Computed values

[PBE0-D3(BJ)//ωB97X-D3(BJ)] reaction TaBr5(g) + e⁻ → TaBr4⁻(g) + Br(g) (remark: not checked against measurements): 0 K thermochemical limit for the reaction = 0.82 eV
[ωB97M-V//ωB97X-D3(BJ)] gas-phase ion-pair formation e⁻ + InH(OiPr) → InH⁻ + OiPr⁺ (rearranged) + e⁻ (remark: not checked against measurements): 0 K thermochemical limit for the reaction = 7.17 eV
[PBE0-D3(BJ)//ωB97X-D3(BJ)] gas-phase dissociative electron attachment e⁻ + In(EtCp)Me2 → InMe2 + EtCp⁻ (remark: not checked against measurements): 0 K thermochemical limit for the reaction = 0.86 eV
[B2GP-PLYP-D3(BJ)//ωB97X-D3(BJ)] the gas-phase dissociative electron attachment e⁻ + ZrHF2 → ZrHF + F⁻ (remark: not checked against measurements): 0 K thermochemical limit for the reaction = 3.62 eV
[ωB97M-V//ωB97X-D3(BJ)] the gas-phase dissociative electron attachment e⁻ + SnMe3(SiH3) → SnMe3⁻ + SiH3 (remark: not checked against measurements): 0 K thermochemical limit for the reaction = 1.33 eV
[PBE0-D3(BJ)//ωB97X-D3(BJ)] gas-phase dissociative ionization e⁻ + WO2(OH)(OtBu) → WO2(OtBu)⁺ + OH + 2 e⁻ (remark: not checked against measurements): 0 K thermochemical limit for the reaction = 13.43 eV
[PBE0-D3(BJ)//ωB97X-D3(BJ)] NCO⁻ + SiF3 fragmentation channel in DEA to gaseous SiF3(NCO) (remark: not checked against measurements): 0 K thermochemical limit for the reaction = 1.94 eV
[PBE0-D3(BJ)//ωB97X-D3(BJ)] the gas-phase dissociative ionization e⁻ + Mo(PhEt)2 → Mo(PhEt) + PhEt⁺ + 2 e⁻, PhEt: ethylbenzene (remark: not checked against measurements): 0 K thermochemical limit for the reaction = 12.14 eV
[PBE0-D3(BJ)//ωB97X-D3(BJ)] the gas-phase dissociative electron attachment e⁻ + (CF3)2C=CH2 → (CF3)2CCH⁻ + H, parent molecule: hexafluoroisobutene (remark: not checked against measurements): 0 K thermochemical limit for the reaction = 2.52 eV
[B2GP-PLYP-D3(BJ)//ωB97X-D3(BJ)] gas-phase dissociative electron attachment e⁻ + InMeI2 → InI2 + CH3⁻ (remark: not checked against measurements): 0 K thermochemical limit for the reaction = 2.46 eV
[r2SCAN-D4//ωB97X-D3(BJ)] ion-pair production in the gas phase (e + CFClI2 → CFI2⁺ + Cl⁻ + e) (remark: not checked against measurements): 0 K thermochemical limit for the reaction = 7.06 eV
[PBE0-D3(BJ)//ωB97X-D3(BJ)] the gas-phase dissociative ionization e⁻ + BMe2(NSi2H6) → BMe2 + NSi2H6⁺ (rearranged) + 2 e⁻ (remark: not checked against measurements): 0 K thermochemical limit for the reaction = 11.45 eV
[r2SCAN-D4//ωB97X-D3(BJ)] the gas-phase dissociative electron attachment e⁻ + MgI(OH) → Mg(OH) + I⁻ (remark: not checked against measurements): 0 K thermochemical limit for the reaction = 0.40 eV
[r2SCAN-D4//ωB97X-D3(BJ)] gas-phase dissociative electron attachment e⁻ + BMe2(NHtBu) → BMe2 + NHtBu⁻ (remark: not checked against measurements): 0 K thermochemical limit for the reaction = 4.50 eV
[ωB97M-V//ωB97X-D3(BJ)] gas-phase ion-pair formation e⁻ + MeNH2 → NHMe⁺ (rearranged) + H⁻ + e⁻, parent molecule: methylamine (remark: not checked against measurements): 0 K thermochemical limit for the reaction = 9.37 eV
[CCSD(T)//ωB97X-D3(BJ)] the gas-phase dissociative ionization e⁻ + Mo(NMe2) → Mo + NMe2⁺ + 2 e⁻ (remark: not checked against measurements; a ground state's spin is unsure; the ion is taken intact, though it has a lower isomer): 0 K thermochemical limit for the reaction = 11.18 eV
[B2GP-PLYP-D3(BJ)//ωB97X-D3(BJ)] the gas-phase dissociative ionization e⁻ + P(NH2)3 → P(NH2)2 + NH2⁺ + 2 e⁻ (remark: not checked against measurements): 0 K thermochemical limit for the reaction = 14.51 eV
[ωB97M-V//ωB97X-D3(BJ)] gas-phase dissociative ionization e⁻ + Hf(NMe2)2(OMe) → Hf(NMe2)2⁺ + OCH3 + 2 e⁻ (remark: not checked against measurements): 0 K thermochemical limit for the reaction = 10.70 eV
[PBE0-D3(BJ)//ωB97X-D3(BJ)] reaction CH2F(g) + e⁻ → CH2⁻(g) + F(g) (remark: not checked against measurements): 0 K thermochemical limit for the reaction = 4.57 eV
[B2GP-PLYP-D3(BJ)//ωB97X-D3(BJ)] reaction AsOI(g) + e⁻ → AsO⁻(g) + I(g) (remark: not checked against measurements): 0 K thermochemical limit for the reaction = 0.93 eV
[CCSD(T)//ωB97X-D3(BJ)] NbFCl2 + Cl⁻ channel of DEA to gaseous NbFCl3 (remark: not checked against measurements): 0 K thermochemical limit for the reaction = 0.49 eV
[ωB97M-V//ωB97X-D3(BJ)] gas-phase dissociative ionization e⁻ + InMe2(OPh) → InMe2⁺ + OPh + 2 e⁻ (remark: not checked against measurements): 0 K thermochemical limit for the reaction = 8.70 eV
[ωB97M-V//ωB97X-D3(BJ)] dissociative (e,2e) ionization of gas-phase IrCl3(NH2) to NH2⁺ and neutral IrCl3 (remark: not checked against measurements): 0 K thermochemical limit for the reaction = 13.64 eV
[PBE0-D3(BJ)//ωB97X-D3(BJ)] the gas-phase dissociative electron attachment e⁻ + TiF4(OMe2) → TiF3(OMe2) + F⁻ (remark: not checked against measurements): 0 K thermochemical limit for the reaction = 2.10 eV
[r2SCAN-D4//ωB97X-D3(BJ)] dissociative electron capture by Ti(OH) to form Ti + OH⁻ in the gas phase (remark: not checked against measurements; a ground state's spin is unsure): 0 K thermochemical limit for the reaction = 3.53 eV
[PBE0-D3(BJ)//ωB97X-D3(BJ)] NI2 + I⁻ channel of DEA to gaseous NI3 (remark: not checked against measurements): 0 K thermochemical limit for the reaction = -2.09 eV
[r2SCAN-D4//ωB97X-D3(BJ)] process WHCl3(g) + e⁻ → WHCl2(g) + Cl⁺(g) + 2e⁻ (remark: not checked against measurements): 0 K thermochemical limit for the reaction = 17.46 eV
[PBE0-D3(BJ)//ωB97X-D3(BJ)] the gas-phase dissociative ionization e⁻ + Mo(CO)2 → Mo(CO) + CO⁺ + 2 e⁻ (remark: not checked against measurements; a ground state's spin is unsure): 0 K thermochemical limit for the reaction = 15.85 eV
[PBE0-D3(BJ)//ωB97X-D3(BJ)] SiH2 + I⁻ channel of DEA to gaseous SiH2I (remark: not checked against measurements): 0 K thermochemical limit for the reaction = -0.43 eV
[PBE0-D3(BJ)//ωB97X-D3(BJ)] the gas-phase dissociative ionization e⁻ + GeHMe3 → GeHMe2⁺ + CH3 + 2 e⁻ (remark: not checked against measurements): 0 K thermochemical limit for the reaction = 10.05 eV
[PBE0-D3(BJ)//ωB97X-D3(BJ)] the gas-phase dissociative ionization e⁻ + CrH2 → CrH⁺ + H + 2 e⁻ (remark: not checked against measurements): 0 K thermochemical limit for the reaction = 9.70 eV
[ωB97M-V//ωB97X-D3(BJ)] gas-phase electron-impact dissociative ionization e + SiF3Cl → SiF3⁺ + Cl + 2e (remark: not checked against measurements): 0 K thermochemical limit for the reaction = 14.11 eV